Crystal; Space group; Case; Method; Remark; Result
BaBiO3; Pm-3m; at 2 GPa; OFR2; -; density of states within about 0.2 eV of the Fermi level 0.158 states/eV per atom
MoPt; Pmma, no. 51; ε_biax = +3% in the (001) plane; DFT-PBEsol; -; "density of states within about 0.2 eV of the Fermi level 0.848 states/eV per atom; mean Fermi velocity 3.315 10⁵ m/s; energy relative to the unstrained cell 46.80 meV/atom; mean in-plane stress, positive in tension 15.57 GPa"
V2Pd3Pt3; Fmmm; -; DFT-r2SCAN; doubtful; density of states within about 0.2 eV of the Fermi level 0.900 states/eV per atom
Ag₃Sn₅; Pmmm, no. 47; -; DFT-HSE06; doubtful; density of states within about 0.2 eV of the Fermi level 0.264 states/eV per atom
AgGaSeTe; R3m, no. 160; -; rVV10; -; density of states within about 0.2 eV of the Fermi level 0.734 states/eV per atom
Ni₂CuIn₂; P3m1, no. 156; -; DFT-r2SCAN; -; "density of states within about 0.2 eV of the Fermi level 0.563 states/eV per atom; shear modulus (Hill average) 38.46 GPa; Young's modulus (Hill average) 104.2 GPa; elastic constant C11 181.9 GPa; elastic constant C12 108.6 GPa; elastic constant C13 65.62 GPa"
gadolinium ditelluride; P4/nmm, no. 129; -1% uniaxial strain parallel to [001]; mBEEF; doubtful; density of states within about 0.2 eV of the Fermi level 0.195 states/eV per atom
MgHfPd₂; Cmmm, no. 65; -; DFT-PBEsol; -; density of states within about 0.2 eV of the Fermi level 0.513 states/eV per atom
CaAu4In2; I4/mmm; -; LDA+SOC; -; density of states within about 0.2 eV of the Fermi level 0.298 states/eV per atom
Nb₂Cu; P6₃/mmc, no. 194; under an applied pressure of 5 GPa; DFT (LDA); -; density of states within about 0.2 eV of the Fermi level 0.851 states/eV per atom
Gd₃Pt₂AuIn₃; P6̄2m, no. 189; fixed La₃Pt₂AuIn₃ cell; DFT-HSE06; -; "density of states within about 0.2 eV of the Fermi level 0.483 states/eV per atom; spin polarisation near the Fermi level -11.72 %; largest spin moment on one atom 7.209 μB"
VNi₂Ge; I4/mmm, no. 139; -; DFT (LDA); -; "density of states within about 0.2 eV of the Fermi level 1.134 states/eV per atom; mean Fermi velocity 1.715 10⁵ m/s; spin polarisation near the Fermi level 32.29 %; largest spin moment on one atom 0.516 μB"